Calculated properties

[r2SCAN+U] V₃O₅B (space group P2₁2₁2, #18): hull distance = 0.0 meV atom⁻¹, crystallographic density Dx = 4.55 g/cm^3
[r2SCAN] intermetallic CaAg₈Zn₂ (space group C2/m, #12): per-atom electron population of the occupied Ag(4d) states = 9.9, EF-referenced center of mass of the occupied Ag 4d partial DOS = -5.04 eV, per-atom electron population of the occupied Zn(3d) states = 10, EF-referenced center of mass of the occupied Zn 3d partial DOS = -7.71 eV